According to rev-vdW-DF2 with HSE06 band edges, a molybdenum interstitial defect in zircon-type HfSiO4 (μi = μi(pure element) for every species) (remark: a lower state may be missing; not checked against measurements) has a formation energy with Fermi level in mid gap of 6.28 eV and a most stable charge with Fermi level in mid gap of 2 e. At the harmonic transition-state theory on RPBE//rev-vdW-DF2 level, the reaction O2* → 2 O* on Ir(111) precovered with 9.7 O per nm² (1.03 nm² cell) (remark: the layer rearranges into a higher form than its reference, and a lower one may exist; the barrier may be too high, as the path starts above the reactants' lowest state; the search may have missed a lower arrangement of the layer; the reactant is unbound in this method, so this means little) shows a log10 of the forward rate constant in s⁻¹ (200 °C) of 8.1, a log10 of the forward rate constant in s⁻¹ (300 °C) of 9.0 and a log10 of the forward rate constant in s⁻¹ (400 °C) of 9.6. According to HSE06 hybrid DFT, aluminum incorporated on the titanium sublattice in anatase TiO2 (charge +1, spin 1, about Cs symmetry, nucleus: O with 3 Ti at 1.92 to 2.00 Å, 2.78 Å from the atom with the most spin, mean of 2 alike) (remark: a lower, rearranged state exists) has a net p spin on the atom (in its PAW sphere) of 0.027 electrons. According to r2SCAN meta-GGA, hcp-Ti symmetric tilt GB, GB plane (22-43), tilt axis [1-100] (remark: not checked against measurements) has a work of cleaving the perfect crystal on the boundary's planes of 4.26 J/m². At the r²SCAN on r²SCAN+rVV10 geometries level, an S atom (bonded to 4 F) of gaseous sulfur tetrafluoride (SF4) (one molecule in free space) shows a Bader charge of S (ground state) of 2.63 e and a Bader charge of S (with the core hole, counting its charge) of 2.30 e. According to r²SCAN-D4//ωB97X-D3(BJ), the gas-phase dissociative ionization e⁻ + RuCpCl(CO) → RuCpCl + CO⁺ + 2 e⁻ (remark: not checked against measurements) has a thermochemical threshold energy at 0 K of 15.68 eV. According to r²SCAN-D4//PBE0-D3(BJ), the gas-phase reaction IrF4 → IrF3 + F (remark: not checked against measurements) has a reaction enthalpy at 298 K of 422.4 kJ/mol. At the RPBE on r²SCAN geometries level, vacancy-assisted gold migration in NiSi in Pnma, #62 (Si-site species + V_Si pair, cell setting with b < a < c) (remark: not checked against measurements) shows a solute-vacancy binding energy (positive if they attract) of -0.12 eV.